Compound; Symmetry; System; Functional; Remark; Result
amorphous InGaZnO4 quenched at 3 K/ps; -; "Zn atom (bonded to 5 O; 3.99 Å from the defect) at an O vacancy (charge 0; the missing O was bonded to 1 In, 1 Ga and 1 Zn; nearest metals Ga at 1.5 Å, Zn at 1.8 Å, In at 1.8 Å, In at 3.4 Å and Zn at 3.4 Å)"; HSE06 on r2SCAN geometries; "such values missed their lab check; a learned potential made the glass"; zinc-67 quadrupolar coupling C_Q 18.7 MHz
ruthenium aluminide; Pm-3m; antimony-for-aluminum substitution (Sb_Al); RPBE; not checked against measurements; "ΔEf relative to the most stable Sb site (Ru-rich limit set by E_f = 0 for a native defect) 0.00 eV; ΔEf relative to the most stable Sb site (Al-rich limit set by E_f = 0 for a native defect) 0.00 eV; formation energy relative to the most stable Sb site, at the midpoint of the chemical potential range 0.00 eV"
loss of one F atom from adsorbed SiF2I2 to the surface, forming SiFI2* and F*, on Si-terminated WSi2(112) in the tetragonal phase; -; -; rev-vdW-DF2; "this method missed its lab check; a lower path, on which other bonds change too, may exist"; "reaction barrier measured from the adsorbed reactant 0.74 eV; transition-state energy referenced to the vapor-phase reactant 0.18 eV"
amorphous Ga-Zn oxide (Ga:Zn = 1:5); -; "O atom (bonded to 1 Ga and 2 Zn; 3.28 Å from the defect) at an O vacancy holding one H (charge -1; as H on metal; the missing O was bonded to 1 Ga and 3 Zn; nearest metals Zn at 1.4 Å, Zn at 1.9 Å, Zn at 2.0 Å, Ga at 2.3 Å and Zn at 3.3 Å)"; LAK on r2SCAN geometries; "such values missed their lab check; a learned potential made the glass; it may ionize in a larger cell; metals trap two of the electrons, and in HSE06 such forms are almost never as stable as charge +1"; NQCC C_Q for ¹⁷O 5.02 MHz
Cl-loss step TiNCl(a) → TiN(a) + Cl(a) on the N/Ti-terminated TiN(100) slab; -; -; harmonic transition-state theory on RPBE//rev-vdW-DF2; -; "log10 of the rate constant of the forward reaction in s⁻¹ at 200 °C -0.9; log10 of the rate constant of the forward reaction in s⁻¹ at 300 °C 1.4; log10 of the rate constant of the forward reaction in s⁻¹ at 400 °C 3.1; log10 kb (s⁻¹ per site, unit coverages) at 300 °C 10.7"
MeSH adsorbed on bare NiSi(010), in the setting Pnma, whose b is the shortest axis; -; coverage 0.89 per nm², intact; r2SCAN+rVV10; "the thin slab distorts; the surface is metastable, as it has a lower form; at best metastable, as a reacted form is lower in r2SCAN+rVV10"; "slab deformation energy 0.13 eV; adsorbate contribution to the deformation energy 0.01 eV; adsorbate-surface interaction energy E_int at the adsorbed geometry -1.25 eV; Ec^nl contribution to E_ads -0.25 eV; zero-point energy change upon adsorption (ΔZPE) 0.05 eV; largest harmonic wavenumber of the adsorbed species 3146 1/cm"
one Ni atom on free-standing monolayer 1T-SnS2 with two S vacancies, one in each face and as close as they can be; -; -; rev-vdW-DF2 on r2SCAN+rVV10 geometries; the same calculation in r2SCAN+rVV10 missed its lab check; "binding energy at the most stable site, relative to the free atom (positive = bound) 4.91 eV; penetration transition-state energy vs. free atom -3.42 eV; energy at the most stable site relative to an adatom on the pristine sheet -0.30 eV; relative energy of the pass-through transition state (zero: adatom on pristine sheet) 1.19 eV"
gas-phase reaction VH4 + NH3 → VH3(NH2) + H2; -; -; transition-state theory on PBE0-D3(BJ); "not checked against measurements; the reactants first form a complex; the barrier from the reactants' complex may be much higher; at the collision or kT/h limit"; "log10 of the rate per molecule in s⁻¹ at a co-reactant partial pressure of 100 Pa and 300 °C 7.0; log10 of the rate per molecule in s⁻¹ at a co-reactant partial pressure of 100 Pa and 400 °C 6.9"